- Pd3CuAg2O6 [P2/m]: SevenNet-0 (machine-learned potential) average volume per atom 13 Å^3/atom
- tetragonal Nb3Pd [P4/mmm]: PBEsol formation energy -0.1 eV per atom
- RhNi2Sn [P4/mmm]: r²SCAN+rVV10 electronic density of states near the Fermi level (within about 0.2 eV) 0.570 states/eV per atom, average Fermi velocity 3.039 10⁵ m/s, near-E_F spin polarization -33.82 %, largest local magnetic moment (spin contribution) 0.487 μB
- brookite titanium dioxide [Pbca], +0.8% [001] uniaxial strain: r²SCAN static ε_r 62; vs measured: unstrained TiO2 (brookite, Pbca): static permittivity 80 (natural mineral sample)
- orthorhombic Au2MgSe4Si [Pmn21]: PET-MAD-S 1.6 (machine-learned potential) incompressibility 22 GPa
- alpha-scandium: HSE06 electronic density of states near the Fermi level (within about 0.4 eV) 1.403 states/eV per atom
- hexagonal CsLaS2 [P63/mmc]: LDA calculated VBM–CBM gap 2.3 eV
- orthorhombic Cs2GeP2 [Ibam]: MACE-MPA-0+D3(BJ) (machine-learned potential) average volume per atom 33 Å^3/atom
- PtPd [Pmmn]: vdW-DF-cx average volume per atom 15 Å^3/atom
- trigonal Bi4S3Sb2 [P-3m1], +0.75% (0001) biaxial strain: TASK calculated VBM–CBM gap 0.9 eV
- trigonal Ba2F2S [P-3m1]: HSE06+BSE lowest direct exciton binding energy 0.853 eV, lowest bright exciton energy 3.718 eV, refractive index n at 589 nm with electron-hole interaction 1.995
- trigonal Fe3Si2Ti [P-3m1]: PET-OMAD-S (machine-learned potential) incompressibility 231 GPa